DFT results

AlInP2 (P-4m2), Sb substituting for P | r²SCAN | Bader charge of the Sb atom in charge state +1 -1.04 e | Bader charge of the Sb atom in charge state 0 -1.23 e